DFT results

PBEsol gives CdHgSe2 (space group R3m) an elastic tensor component C<sub>44</sub> of 12.80 GPa, a Poisson's ratio (Hill) of 0.371, an aggregate compressional wave velocity V<sub>P</sub> of 3.235 km/s, a speed of sound (shear waves, polycrystal) of 1.467 km/s and a Debye temperature from elastic constants of 160.9 K.

HSE06+D3 predicts that Rn (space group Fm-3m, no. 225) has an elastic tensor component C<sub>44</sub> of 1.37 GPa and a Poisson's ratio (Hill) of 0.267.

SevenNet-l3i5 (machine-learned potential) predicts that Ta<sub>3</sub>Cr<sub>2</sub>Rh intermetallic (space group P4/mmm, no. 123) has an elastic tensor component C<sub>44</sub> of 18.02 GPa, a Poisson's ratio (Hill) of 0.443, an aggregate compressional wave velocity V<sub>P</sub> of 4.316 km/s, a speed of sound (shear waves, polycrystal) of 1.380 km/s and a Debye temperature from elastic constants of 188.4 K.

HSE06 predicts that the magnesium rhodium cobalt carbide MgRh<sub>2</sub>CoC (space group P4/mmm, no. 123) (remark: doubtful: the run may have ended in a false, metastable or unconverged electronic or spin state) has an elastic tensor component C<sub>44</sub> of -61.70 GPa.